DFT results

Formula, Symmetry, System, Method, Remark, E_vac − EF [eV]
(11-20)-oriented C2GeInSc4 surface, P-6m2, 8.2 Å film, PBEsol, -, 2.91
(110)-oriented Co3MoTi4 surface, P4/mmm, 4.3 Å film, PBEsol, -, 4.29
(100)-oriented Ga5HfMg2 surface, I4/mmm, 6.0 Å film, PBEsol, -, 4.05
(101)-oriented FeIr2Ti3 surface, P4/mmm, 11.2 Å film, r²SCAN+rVV10, -, 3.71
Ir5Pt, P4/mmm, "(110) surface, 7.7 Å film", MS-PBEl, -, 5.59
(100)-oriented Al3V5 surface, I-4m2, 5.5 Å film, WC, -, 4.15
(110)-oriented CoMn2V3 surface, P4/mmm, 8.1 Å film, r²SCAN, doubtful, 4.65
CoGeNi, -, "slab cut parallel to the (10-10) plane, about 11 Å thick (on the ordered crystal's own axes), with Ru for the outermost Co", BEEF-vdW, -, 5.13
YNi2B2C (yttrium nickel borocarbide), I4/mmm, "(100) surface, 7.0 Å film", PBEsol, -, 4.18
(100)-oriented CuK2O2 surface, I4/mmm, 7.7 Å film, r²SCAN, -, 2.71
CeNi2Si2, I4/mmm, "(100) surface, 6.0 Å film", PBEsol+SOC, -, 3.85
(001)-oriented AlPt6Y2 surface, C2/m, 18.0 Å film, r²SCAN, -, 4.63
Mg3Ge2, P43212, "(100) surface, 8.0 Å film", TM, -, 3.81
(11-20)-oriented CoIrNiRh surface, R3m, 7.9 Å film, HISS, doubtful, 4.42
La3N6Ti2, -, "slab cut parallel to the (101) plane, about 8 Å thick (on the ordered crystal's own axes), with Cr for the outermost Ti", PBEsol, -, 3.50
(001)-oriented Ta2TiW4 surface, C2/m, 7.1 Å film, optPBE-vdW, -, 4.25